First-principles data

With DFT (r2SCAN), we obtain for a Zn atom (bonded to 4 O; 3.09 Å from the defect) at an O vacancy holding one H (charge -1; as H on metal; the missing O was bonded to 2 Ga and 1 Zn; nearest metals Ga at 1.8 Å, Ga at 1.9 Å, Zn at 2.4 Å, Zn at 3.1 Å and Zn at 3.3 Å) in amorphous InGaZnO4 of low density (5.24 g/cm³) (remark: not checked against measurements; a learned potential made the glass; metals trap two of the electrons, and in HSE06 such forms are almost never as stable as charge +1; without the cell's charged background, about 0.2 eV higher per unit of positive charge; with the core hole its sign may differ) an initial-state Zn 1s binding energy relative to the average for zinc in the defect-free film of -0.07 eV and an initial-state Zn 1s core-level shift (CLS) from the same atom's binding energy in the pristine structure of 0.14 eV.